First-principles data

According to r2SCAN meta-GGA, Y₂W₃O₁₂ [P2₁/c] has a net magnetization of 0.00 Bohr magnetons per atom.
At the r2SCAN meta-GGA level, TiSn [P6₃/mmc] shows a net magnetization of 0.00 Bohr magnetons per atom.
According to r2SCAN+rVV10, V2Se [P4/nmm] (remark: the magnetic order is undecided) has a net magnetization of 0.00 Bohr magnetons per atom.
According to r2SCAN+rVV10, C₂HN₃ [P6₃/mcm] has a net magnetization of 0.00 Bohr magnetons per atom.
According to r2SCAN meta-GGA, VGe₂ [I4/mmm] has a net magnetization of 0.00 Bohr magnetons per atom.
According to r2SCAN+rVV10, PbBi4Sb4Se [I4] has a net magnetization of 0.00 Bohr magnetons per atom.
At the r2SCANh level, LiNb₃O₈ [P2₁/c] shows a net magnetization of 0.00 Bohr magnetons per atom.
At the optB86b-vdW level, AgBiO₂ [R3̄m] shows a net magnetization of 0.00 Bohr magnetons per atom.
At the r2SCAN+rVV10 level, TlBiSe₂ [P6₃/mmc] shows a net magnetization of 0.00 Bohr magnetons per atom.
At the r2SCAN meta-GGA level, Sc₂GeSiO₂ [P4̄m2] shows a net magnetization of 0.00 Bohr magnetons per atom.
At the r2SCAN meta-GGA level, BeSi₂O₅ [P2/c] shows a net magnetization of 0.00 Bohr magnetons per atom.
At the r2SCAN meta-GGA level, Sr₄Ta₃O₁₀ [I4/mmm] shows a net magnetization of 0.00 Bohr magnetons per atom.
According to HSE06 hybrid DFT, Ba₂InO₃F [P4/nmm] has a net magnetization of 0.00 Bohr magnetons per atom.
According to r2SCAN meta-GGA, Fe₂CoNi [Fm3̄m] has a net magnetization of 2.20 Bohr magnetons per atom.
At the r2SCAN meta-GGA level, CsPbSb [P3m1] shows a net magnetization of 0.00 Bohr magnetons per atom.
According to r2SCAN+U, Ac₃Co₂NbO₉ [P2₁/c] has a net magnetization of 0.00 Bohr magnetons per atom.
At the rev-vdW-DF2 level, BiAsTeSeS [R3m] shows a net magnetization of 0.00 Bohr magnetons per atom.
At the r2SCAN meta-GGA level, ScZrTa2N4 [P-3m1] shows a net magnetization of 0.00 Bohr magnetons per atom.
According to r2SCAN+rVV10, half-Heusler LiMgSb has a net magnetization of 0.00 Bohr magnetons per atom.
At the r2SCAN meta-GGA level, Ti₂SiC₃ [R3m] (remark: the magnetic order is undecided) shows a net magnetization of 0.04 Bohr magnetons per atom.
At the r2SCAN meta-GGA level, BeP₂N₄ [I4̄2d] shows a net magnetization of 0.00 Bohr magnetons per atom.
According to r2SCAN meta-GGA, Al₂S₃ [Cc] has a net magnetization of 0.00 Bohr magnetons per atom.
At the r2SCAN meta-GGA level, anti-bixbyite Mg₃N₂ shows a net magnetization of 0.00 Bohr magnetons per atom.
At the HSE06 hybrid DFT level, Sm₂Pt₂O₇ pyrochlore (remark: 4f moments left out) shows a net magnetization of 0.00 Bohr magnetons per atom.